First-principles data

Q: What does MS0 give for NiWHf₂ in P4/mmm (in the Ti₂WNi lattice)?
A: The density of states within about 0.2 eV of the Fermi level is 0.725 states/eV per atom and the mean Fermi velocity is 4.158 10⁵ m/s.